tetragonal CdHg₂Zn₂Se₅ (I-4m2), -1% biaxial strain in the (001) plane by Stillinger-Weber (force field) → E_strain 1.438 meV/atom, mean in-plane normal stress in the tension-positive convention -0.895 GPa
orthorhombic CdBe₄S₂Se₃ (Imm2), +3% uniaxial strain along [010] by r²SCAN → E_strain 5.774 meV/atom, uniaxial stress (tension positive) 3.354 GPa
CsKWO2F4 (Cm), +3% biaxial strain in the (001) plane, other dimensions held by rev-vdW-DF2 → E_strain 5.261 meV/atom, mean in-plane normal stress in the tension-positive convention 1.525 GPa
rhombohedral bismuth selenide, -1.5% uniaxial strain along [0001] by LDA → E_strain 0.848 meV/atom, uniaxial stress (tension positive) -0.678 GPa
tetragonal Ag₂ZnSnTe₄ (I-4), +2.25% biaxial strain in the (001) plane, other dimensions held by r²SCAN → E_strain 8.931 meV/atom, mean in-plane normal stress in the tension-positive convention 1.871 GPa
wurtzite CdS (P63mc), +2% uniaxial strain along [0001] by Stillinger-Weber (force field) → E_strain 3.393 meV/atom, uniaxial stress (tension positive) 2.190 GPa
trigonal InGa₂Al₃Sb₆ (P3m1), +1% biaxial strain in the (11-20) plane by PET-MAD-S 1.6+D3(BJ) (machine-learned potential) → E_strain 1.765 meV/atom, mean in-plane normal stress in the tension-positive convention 0.959 GPa
orthorhombic ordered Sc₀.₇₅Ga₀.₂₅N (Cmmm), -1.5% biaxial strain in the (010) plane by SOGGA → E_strain 6.812 meV/atom, mean in-plane normal stress in the tension-positive convention -6.903 GPa
zinc-blende Si₀.₅Ge₀.₅, +2.25% uniaxial strain along [110] by mBEEF → E_strain 4.113 meV/atom, uniaxial stress (tension positive) 3.041 GPa
monoclinic Rb₂BiSbO₄ (C2), -1.5% uniaxial strain along [100] by r2SCAN+SOC → E_strain 0.507 meV/atom, uniaxial stress (tension positive) -0.510 GPa
monoclinic SrTaP₂O₈ (C2/m), -1% biaxial strain in the (001) plane by PET-OMAD-S (machine-learned potential) → E_strain 1.025 meV/atom, mean in-plane normal stress in the tension-positive convention -1.063 GPa
ThSe2Cl2 (C2/m), +3% biaxial strain in the (001) plane by MACE-MPA-0+D3(BJ) (machine-learned potential) → E_strain 11.29 meV/atom, mean in-plane normal stress in the tension-positive convention 2.034 GPa
rhombohedral Mg₂Cd₃S₃Te₂ (R3m), -1.6% uniaxial strain along [11-20] by r²SCAN → E_strain 1.083 meV/atom, uniaxial stress (tension positive) -0.775 GPa
orthorhombic ScIn₂AlN₄ (Cmmm), -1% uniaxial strain along [001] by r²SCAN → E_strain 1.274 meV/atom, uniaxial stress (tension positive) -3.407 GPa
tetragonal ordered Sn₀.₅Ge₃.₅C (I-4m2), +2% biaxial strain in the (100) plane by r²SCAN → E_strain 7.989 meV/atom, mean in-plane normal stress in the tension-positive convention 3.308 GPa
NaGaO2 (R-3m), +2% biaxial strain in the (0001) plane by r2SCAN+rVV10 → E_strain 9.341 meV/atom, mean in-plane normal stress in the tension-positive convention 7.169 GPa
RbCa2Cl5 (Immm), +3.6% shear strain between [010] and [100] by LDA → E_strain 0.944 meV/atom, shear stress 0.337 GPa
Hf2ZrSnSe8 (P3m1), +2.4% shear strain between [11-20] and [0001] by r2SCAN+D3(BJ) → E_strain 0.451 meV/atom, shear stress 0.234 GPa
tetragonal scheelite bismuth vanadate (I4₁/a), +2% uniaxial strain along [001] by LDA → E_strain 1.936 meV/atom, uniaxial stress (tension positive) 2.461 GPa
trigonal ordered GaSe₀.₅S₀.₅ (P3m1), +1% uniaxial strain along [1-100] by r2SCAN+D4 → E_strain 0.733 meV/atom, uniaxial stress (tension positive) 1.007 GPa
Pt2P3N (P21), -4.5% uniaxial strain along [010] by PBEsol → E_strain 35.08 meV/atom, uniaxial stress (tension positive) -18.36 GPa
trigonal ordered Ge₀.₂₅Si₀.₇₅ (P3m1), -1.2% biaxial strain in the (0001) plane by r²SCAN → E_strain 4.432 meV/atom, mean in-plane normal stress in the tension-positive convention -2.878 GPa
InAl3P3As (Pmm2), -0.75% biaxial strain in the (001) plane by r²SCAN → E_strain 0.970 meV/atom, mean in-plane normal stress in the tension-positive convention -0.935 GPa
tetragonal Al₂PBi (I-42d), -3% uniaxial strain along [001] by r²SCAN → E_strain 4.524 meV/atom, uniaxial stress (tension positive) -1.818 GPa
Mg4Se3Te (Cm), +1% uniaxial strain along [010], other dimensions held by PBEsol → E_strain 0.518 meV/atom, uniaxial stress (tension positive) 0.638 GPa
2H-tin disulfide (P-3m1), -0.8% uniaxial strain along [11-20] by vdW-DF2 → E_strain 0.426 meV/atom, uniaxial stress (tension positive) -0.654 GPa
trigonal GaAl₂PSb₂ (P3m1), +3.6% biaxial strain in the (0001) plane, other dimensions held by PBEsol → E_strain 26.45 meV/atom, mean in-plane normal stress in the tension-positive convention 4.209 GPa
orthorhombic ordered CaSe₀.₂₅Te₀.₇₅ (Cmmm), +3% uniaxial strain along [010] by SevenNet-l3i5 (machine-learned potential) → E_strain 5.228 meV/atom, uniaxial stress (tension positive) 1.702 GPa
monoclinic Ba₂LaNbO₆ (C2/m), -1% uniaxial strain along [010] by PBEsol → E_strain 0.690 meV/atom, uniaxial stress (tension positive) -1.408 GPa
rhombohedral ordered Si₀.₂₅Ge₀.₇₅ (R3m), +3% biaxial strain in the (0001) plane by GFN1-xTB (tight binding) → E_strain 17.83 meV/atom, mean in-plane normal stress in the tension-positive convention 3.763 GPa
beta-tin telluride, +2% biaxial strain in the (111) plane by r²SCAN → E_strain 5.445 meV/atom, mean in-plane normal stress in the tension-positive convention 1.329 GPa
trigonal ordered In₀.₅Ga₀.₅N (P3m1), -3% uniaxial strain along [0001] by r2SCAN-L → E_strain 9.209 meV/atom, uniaxial stress (tension positive) -7.336 GPa